Calculated properties

r2SCAN run on TaCoAs in No. 62 finished: V/N = 13.8 Å3/atom
r2SCAN run on CoPd2 in No. 194 finished: V/N = 13.9 Å3/atom
r2SCAN run on SrRu2As2 in No. 139 finished: V/N = 19.9 Å3/atom
r2SCAN run on RbAlTi3O8 in No. 8 finished: V/N = 11.4 Å3/atom
r2SCAN run on Co8Ga7Ge5 in No. 1 finished: V/N = 13.4 Å3/atom
r2SCAN run on Ta29AsN50 in Amm2 finished: V/N = 12.8 Å3/atom
r2SCAN run on Zr7Sn2N6 in R-3m finished: V/N = 14.2 Å3/atom
r2SCAN run on Fe3Al2 in No. 47 finished: V/N = 12.4 Å3/atom